Simulation summary

Formula; Symmetry; System; Method; Remark; Result
RuTi; #221; (100)-oriented surface, 15.3 Å slab, relaxed (1×1) cell, cleaved between planes 1.53 Å apart, Ti- and Ru-terminated faces, topmost Ru atom of the Ru-terminated face; r²SCAN; r2SCAN probably overstates the clean faces' magnetism; "z − z_bulk (z along the outward surface normal) -0.21 Å; in-plane displacement from the bulk position 0.00 Å; q_Bader -0.90 e; d_min(Ru-Ti) 2.503 Å; site-resolved magnetic moment 0.00 μ_B"
tungsten (W); #229; [010] step on the (100) surface, unreconstructed monolayer-high step modeled by a (701) vicinal slab with 11.1 Å terraces, site-averaged over W having 9 neighbors within a radius of 3.28 Å; GGA-PBEsol; -; "outward relaxation perpendicular to the vicinal surface relative to the bulk-terminated position -0.17 Å; mean bond-length relaxation (d − d_bulk)/d_bulk -2.1 %; εd − EF (occupied states only) -2.06 eV"
zirconium disilicide (ZrSi2); #63; (001)-oriented surface, C49 structure, axes c < a < b, 18.3 Å slab, relaxed in the 1×1 cell, cut between atomic planes 1.83 Å apart, with Zr and Si outermost on both sides, for the Zr atom 0.20 Å below the outermost atom; r²SCAN; -; "z − z_bulk (z along the outward surface normal) -0.07 Å; in-plane displacement from the bulk position 0.01 Å; q_Bader 1.42 e; d_min(Zr-Si) 2.667 Å"
phosphorus (P); #64; (010)-oriented surface, black-phosphorus-type structure, axes a < c < b, 16.0 Å slab, relaxed in the 1×1 cell, cut between atomic planes 3.22 Å apart, for the outermost P atom; r2SCAN+rVV10; -; "z − z_bulk (z along the outward surface normal) 0.00 Å; in-plane displacement from the bulk position 0.00 Å; q_Bader 0.00 e; minimum P-P distance 2.208 Å"
Ga2O3; C2/m; (111) surface, β-gallia-type structure, axes b < c < a, β = 104°, 17.9 Å slab, relaxed in the 1×1 cell, cut between atomic planes 1.16 Å apart, with O outermost on both sides, on one of the slab's two faces, for the O atom 0.16 Å below the outermost atom; r²SCAN; a lower structure may be missing; "z − z_bulk (z along the outward surface normal) 0.01 Å; in-plane displacement from the bulk position 0.31 Å; q_Bader -1.22 e; d_min(O-Ga) 1.814 Å"
nickel (Ni); #225; B step edge (close-packed, triangular microfacet) on the (111) face, unreconstructed monolayer-high step modeled by a (221) vicinal slab with 7.1 Å terraces, site-averaged over Ni having 9 neighbors within a radius of 2.94 Å; GGA-PBEsol; -; "outward relaxation perpendicular to the vicinal surface relative to the bulk-terminated position -0.03 Å; mean bond-length relaxation (d − d_bulk)/d_bulk -0.7 %; εd − EF (occupied states only) -1.83 eV; site-resolved magnetic moment 0.69 μ_B"
iridium (Ir); #225; kink in the [011]-directed step bounding the (100) terrace, averaged over iridium atoms having 10 neighbors within a 3.25 Å radius, from high-index (29 -5 3) without reconstruction, 10.8 Å between kinks, terraces of width 9.8 Å; GGA-PBEsol; -; "outward relaxation perpendicular to the vicinal surface relative to the bulk-terminated position 0.05 Å; mean bond-length relaxation (d − d_bulk)/d_bulk -0.5 %; εd − EF (occupied states only) -3.39 eV"
cadmium telluride (CdTe); #216; (100)-oriented surface, 19.7 Å slab, relaxed (1×1) cell, cleaved between planes 1.64 Å apart, Te- and Cd-terminated faces, topmost Cd atom of the Cd-terminated face; r²SCAN; "the clean faces are a reconstruction, which may need heat to form; may depend on the slab's thickness"; "z − z_bulk (z along the outward surface normal) -1.18 Å; in-plane displacement from the bulk position 1.86 Å; q_Bader 0.37 e; d_min(Cd-Te) 2.999 Å; site-resolved magnetic moment 0.00 μ_B"
tantalum (Ta); #229; kink in the [1-11]-directed step bounding the (110) terrace, kinked (17 14 -5) surface without reconstruction, kink separation 12.3 Å, terraces of width 9.6 Å, 11-coordinate tantalum atom counting bonds up to 3.41 Å; GGA-PBEsol; -; "outward relaxation perpendicular to the vicinal surface relative to the bulk-terminated position -0.02 Å; mean bond-length relaxation (d − d_bulk)/d_bulk -0.7 %; εd − EF (occupied states only) -1.61 eV"
HfB2; P6/mmm; (10-10) surface, AlB2-type structure, 16.3 Å slab, relaxed in the 1×1 cell, cut between atomic planes 0.91 Å apart, with Hf outermost on one side and B on the other, on the side cut with B outermost, for the Hf atom 1.54 Å below the outermost atom; r²SCAN; r2SCAN probably overstates the clean faces' magnetism; "z − z_bulk (z along the outward surface normal) -0.02 Å; in-plane displacement from the bulk position 0.00 Å; q_Bader 1.65 e; d_min(Hf-B) 2.323 Å"
titanium monosilicide (TiSi); #62; (100)-oriented surface, FeB-type (b shortest, a longest axis), 19.5 Å slab, 1 × 1 relaxation cell, cut through a 0.96 Å gap between atomic planes, Ti outermost on each side, the Si atom 0.33 Å deeper than the outermost atom; r²SCAN; r2SCAN probably overstates the clean faces' magnetism; "z − z_bulk (z along the outward surface normal) 0.18 Å; in-plane displacement from the bulk position 0.10 Å; q_Bader -0.81 e; minimum Si-Si distance 2.364 Å"
platinum (Pt); #225; [011] step on the (100) surface, 7-fold coordinated Pt atom (neighbors within 3.32 Å) on the stepped (7 -1 1) surface with 9.7 Å wide terraces and unreconstructed single-layer steps; GGA-PBEsol; -; "outward relaxation perpendicular to the vicinal surface relative to the bulk-terminated position -0.20 Å; mean bond-length relaxation (d − d_bulk)/d_bulk -2.3 %; εd − EF (occupied states only) -2.64 eV"
TiN; Fm-3m; open step along [11-2] on the N-ended (111) surface, unreconstructed, one layer high, from the vicinal (243) surface with terraces 8.9 Å wide, lowest-energy edge termination in PBEsol at midway chemical potentials, whose least coordinated atom is N with 3 neighbours, with 1 fewer N atom per period than the crystal and its terraces would have, mean over the N atoms with 3 neighbours within 2.53 Å; GGA-PBEsol; -; "outward relaxation perpendicular to the vicinal surface relative to the bulk-terminated position -0.17 Å; mean bond-length relaxation (d − d_bulk)/d_bulk -9.2 %"
hafnium oxide (HfO2); #29; (010)-oriented surface, polar orthorhombic structure, axes b < c < a, 20.1 Å slab, relaxed in the 1×1 cell, cut between atomic planes 0.71 Å apart, with O outermost on both sides, for the outermost O atom; r²SCAN; -; "z − z_bulk (z along the outward surface normal) -0.07 Å; in-plane displacement from the bulk position 1.47 Å; q_Bader -1.23 e; d_min(O-Hf) 1.976 Å"